Within PBE, MgZnSiGeO6 [R3] is found to have a formation energy per atom of -2.10 eV/atom. Within PBE, Ge3SnSi2N8 [R-3m] is found to have a formation energy per atom of -0.06 eV/atom. PdPt3S4 [Fmmm] was studied in LDA (remark: doubtful: it includes the strain energy of another functional's geometry), where its formation energy per atom equals -0.52 eV/atom. Within r2SCAN, triclinic Zn₁₀S₆Te₃Se [P1] (remark: doubtful: it includes the strain energy of another functional's geometry) is found to have a formation energy per atom of -0.81 eV/atom. orthorhombic Pd₄Pt₂Ge₃ [Amm2] was studied in r2SCAN, where its formation energy per atom equals -0.51 eV/atom. TaWS3Te [P3m1] was studied in optB88-vdW, where its formation energy per atom equals -0.90 eV/atom. Within PET-OMAD-S+D3(BJ) (machine-learned potential), monoclinic Sc₂GaIn₃N₆ [C2/m] is found to have a formation energy per atom of -0.72 eV/atom. Within PBE, orthorhombic ordered InP₀.₆As₀.₄ [Imm2] is found to have a formation energy per atom of -0.25 eV/atom. trigonal In₉Ga₃Se₉TeS₂ [P31m] was studied in MACE-MPA-0+D3(BJ) (machine-learned potential), where its formation energy per atom equals -0.51 eV/atom. rhombohedral ordered Si₀.₁₂₅Ge₀.₈₇₅ [R3] was studied in MACE-MPA-0 (machine-learned potential), where its formation energy per atom equals 0.15 eV/atom. Within SevenNet-0 (machine-learned potential), tetragonal ScV₄N₅ [P4/mmm] is found to have a formation energy per atom of -0.60 eV/atom. orthorhombic Cs₂PdHgI₅Cl [Fmm2] was studied in PBE, where its formation energy per atom equals -0.97 eV/atom. Within PW91, orthorhombic GeSc₂TeS₃ [Imm2] (remark: doubtful: it includes the strain energy of another functional's geometry) is found to have a formation energy per atom of -1.11 eV/atom. Within LDA, HfZr3Se7S [C2] is found to have a formation energy per atom of -1.26 eV/atom. Within PBE, Hf2Ta3Nb3C8 [Cm] is found to have a formation energy per atom of -0.74 eV/atom. Within TPSS, orthorhombic BAl₂As₂Sb [Imm2] (remark: doubtful: it includes the strain energy of another functional's geometry) is found to have a formation energy per atom of -0.11 eV/atom. When AgP2 (P21/c) is measured, the formation enthalpy is -10.7 kcal/mol (298 K). Within PBEsol, AgP2 [P21/c] is found to have a formation energy per atom of -0.04 eV/atom. triclinic CoRhAgCu [P1] was studied in PBEsol, where its formation energy per atom equals 0.25 eV/atom. Experiment gives Sb2Se3 (Pnma) a formation enthalpy of -30.5 kcal/mol (298 K, high-temperature calorimetry). Within PBE+D3, orthorhombic Sb₂Se₃ [Pnma] (remark: doubtful: it includes the strain energy of another functional's geometry) is found to have a formation energy per atom of -0.24 eV/atom. Al3GaO6 [Cm] was studied in PBEsol, where its formation energy per atom equals -2.76 eV/atom. ilmenite-type ZnSnO₃ [R3̄] was studied in PBEsol+D3(BJ) (remark: doubtful: it includes the strain energy of another functional's geometry), where its formation energy per atom equals -1.65 eV/atom. Experimentally, AuCu3 (Pm-3m) has a formation enthalpy of -0.0694 eV/atom (L12). Within rSCAN, L12 AuCu3 [Pm-3m] (remark: doubtful: it includes the strain energy of another functional's geometry) is found to have a formation energy per atom of -0.03 eV/atom. Within r2SCAN, cubic Y₄CaCdSe₈ [F4̄3m] is found to have a formation energy per atom of -1.99 eV/atom. Within SevenNet-0 (machine-learned potential), trigonal Mg₃Li₂Au [P3̄m1] is found to have a formation energy per atom of -0.32 eV/atom. Sr2CuO3 [Immm] was studied in MACE-MPA-0 (machine-learned potential), where its formation energy per atom equals -2.22 eV/atom. monoclinic Hf₄PtS₈Se₂ [Cm] was studied in PBE+D3(BJ), where its formation energy per atom equals -1.34 eV/atom. A 2D sheet of monoclinic Sn₂Ge₂SSe₃ [Pm] (1 ML) was studied in rev-vdW-DF2, where its formation energy per atom equals -0.32 eV/atom. Hf2S2SeTe [P3m1] was studied in r2SCAN+rVV10 (remark: doubtful: it includes the strain energy of another functional's geometry), where its formation energy per atom equals -1.56 eV/atom. Y4Al2SnPbSi4 [P-1] was studied in r2SCAN (remark: doubtful: it includes the strain energy of another functional's geometry), where its formation energy per atom equals -0.51 eV/atom. Within LDA, monoclinic ZrGe₃O₈ [P2/m] (remark: doubtful: it includes the strain energy of another functional's geometry) is found to have a formation energy per atom of -2.42 eV/atom. monoclinic Fe₂CoPt₂Mn₂Ni [C2/m] was studied in PBE, where its formation energy per atom equals -0.02 eV/atom. orthorhombic SnMoO₅ [Pmc2₁] was studied in PBEsol, where its formation energy per atom equals -1.62 eV/atom.